First-principles data

Crystal, Space group, Case, Theory, Remark, Result
TaSi2, P6222, "free-standing 1.2 nm thick (10-10) film, 17 atomic layers, both faces Si-terminated and cut 0.66 Å above the next Si layer", PBEsol on rescaled r2SCAN geometries, not checked against measurements, "excess energy over the bulk crystal (0 K, surplus atoms referred to diamond Si) 0.318 eV/atom; excess energy per nominal surface area (0 K, surplus atoms referred to diamond Si) 2.13 J/m²"
zinc-blende SiGe, F-43m, "Se on Si's site, an ordered alloy, charge +1, spin 1/2, about Td symmetry, nucleus: Ge with 4 Si at 2.40 Å, 3.93 Å from the atom with the most spin, mean of 12 alike", hybrid DFT (HSE06), the isotropic part lacks core polarization, principal ⁷³Ge hyperfine value (smallest in size) -1.93 MHz; principal ⁷³Ge hyperfine value (middle in size) -2.00 MHz; principal ⁷³Ge hyperfine value (largest in size) -2.30 MHz
O vacancy near the interface of SiO2 on relaxed Si0.25Ge0.75(001), -, "interface 1, 0.0 Å into a-SiO2, site CN = 2 (Si), ε_F at VBM of Si0.25Ge0.75, μ set by the O2 molecule", DFT (r2SCAN), one site in one model; not checked against measurements, formation energy (charge 0) 4.75 eV; formation energy (charge -1) 7.78 eV; formation energy (charge -2) 8.63 eV
AgGaP2S6 monolayer isostructural with monolayer CuInP2S6, -, "paraelectric reference structure, own optimized lattice constants", r2SCAN+rVV10, not checked against measurements; it has no polar well, energy relative to the polar form 0.0 meV per 10-atom cell
non-crystalline W72N18O10, -, "quenched from the melt, no thermal motion", PBEsol + Kubo-Greenwood, the same calculation in r2SCAN missed its lab check on glasses; a learned potential made the glass, residual resistivity 172 μΩ cm
atomic O on the stepped Rh(211) surface, -, "the most weakly bound atom of an adsorbed layer of 9.9 O atoms/nm² (7 per cell), with the others left on the surface, most stable site", rev-vdW-DF2, -, height of O above the clean surface's top atoms 0.26 Å; distance from O to the nearest Rh 1.96 Å; distance from O to the nearest other O of the layer 2.75 Å; Bader charge of O -0.67 e
Pd_5 on clean β-Si3N4(0001), -, unreacted with the surface, DFT (PBEsol), "the same calculation in r2SCAN+rVV10 missed its lab check; the surface is metastable, as it has a lower form", energy of the heaped or upright form less the flat-lying form 1.92 eV
a single Zr adatom on Pt(100), -, -, transition-state theory on r2SCAN+rVV10, this method missed its lab check on barriers, rate per path of hopping in the easiest direction (25 °C) 8.3e-13 s⁻¹; rate per path of hopping in the easiest direction (100 °C) 7.1e-08 s⁻¹; rate per path of hopping in the easiest direction (250 °C) 0.030 s⁻¹; rate per path of hopping in the easiest direction (400 °C) 40 s⁻¹
Si-Si bond oxidation by H2O2 in water (silicon cluster model SiH2(SiH3)-SiH3), -, "no further explicit waters, etchant at 1 mol/L, one-step oxidation", ωB97M-V/SMD//B3LYP-D4, this method missed its lab check, "Gibbs energy barrier at 25 °C (largest rise from the reactants or any minimum reached first) 158.2 kJ/mol; log10 of the Eyring rate per bond in s⁻¹ (25 °C, 1 mol/L of etchant) -14.9; log10 of the second-order Eyring rate constant per bond in L mol⁻¹ s⁻¹ (25 °C, dilute limit) -14.9"
hexagonal La2O3, No. 164, "Fe dopant on a La site, charge +2, spin 7/2, about Cs symmetry, nucleus: O with 1 Fe at 1.91 Å and 3 La at 2.36 to 2.43 Å, 1.91 Å from the atom with the most spin", hybrid DFT (HSE06), -, net p spin on the atom (in its PAW sphere) 0.156 electrons
uptake of one C2H8N2 molecule by [Pt(OH)4(H2O)2](aq) to produce [Pt(C2H8N2)(OH)4](aq) with loss of 2 H2O, -, "ligand, in any protonation state: ethylenediamine", r2SCAN-D4/SMD//B3LYP-D4 with no outer waters, "not checked against measurements, and ωB97M-V/SMD's mean absolute error on binding constants is 9.3 log units", log10 of the equilibrium constant at 25 °C 29.2
In-Zn-O in the amorphous phase (In:Zn at. ratio 1:5), -, "O atom (neighbours Zn at 2.02 Å (which has 3 O), Zn at 2.05 Å (4 O), Zn at 2.08 Å (4 O), Zn at 2.11 Å (4 O), Zn at 2.17 Å (4 O); 2.75 Å from the defect) at an O vacancy (charge 0; the missing O was bonded to 4 Zn; nearest metals Zn at 1.7 Å, Zn at 1.8 Å, Zn at 1.9 Å, Zn at 2.1 Å and Zn at 3.2 Å)", r2SCAN ΔSCF, not checked against measurements; a learned potential made the glass; it may ionize in a larger cell, core-level O 1s binding-energy shift (relative to its element's mean in the defect-free film) 0.15 eV